Computed values

Formula & Theory & Mean plasma frequency [eV] \\
\hline
C38-type manganese aluminum germanide & r²SCAN+rVV10, from the Fermi surface & 3.62 \\